First-principles data

spinel Co₃O₄, (111) slab by r2SCAN+U (remark: may be polar) => surface formation energy 2.37 J/m^2
TlMgI3 (Pnma), (001) surface by DFT-r2SCAN => surface formation energy 0.10 J/m^2
Ir₂Sb₂TeS (No. 4), (101) slab by r2SCAN+rVV10 => surface formation energy 0.97 J/m^2
Al₄Zn (No. 166), (011̄5) slab by DFT-r2SCAN => surface formation energy 0.87 J/m^2
CdZn2F6 (Pnma), (201) surface by DFT-r2SCAN => surface formation energy 0.59 J/m^2
AlBeCaPN₄ (No. 144), (0001) slab by DFT-r2SCAN => surface formation energy 1.86 J/m^2
Cs12Ag5BiCuV5Te20Se4 (F222), (011) surface by r2SCAN+rVV10 => surface formation energy 0.25 J/m^2
AlIr₂Mg (No. 225), (331) slab by DFT-r2SCAN => surface formation energy 2.47 J/m^2
Sc₅Te₈ (No. 12), (001) slab by r2SCAN+rVV10 => surface formation energy 0.59 J/m^2
HfLu₃N₄ (No. 166), (011̄5) slab by DFT-r2SCAN => surface formation energy 1.89 J/m^2
CaBaSiO₄ (No. 19), (010) slab by DFT-r2SCAN (remark: perhaps lowered by a distortion) => surface formation energy 0.95 J/m^2
AgCu₄La (No. 216), (110) slab by DFT-r2SCAN => surface formation energy 1.32 J/m^2
Cd₇Mg₁₆Sb₂Te₂₃ (No. 1), (1̄11) slab by DFT-r2SCAN => surface formation energy 0.42 J/m^2
CaRu2O6 (P-31m), (10-11) surface by DFT-r2SCAN => surface formation energy 0.93 J/m^2
SnCa₅S₆ (No. 164), (0001) slab by r2SCAN+rVV10 => surface formation energy 0.31 J/m^2
Ga₉Ir₃Dy₂ (No. 63), (310) slab by RPBE => surface formation energy 1.05 J/m^2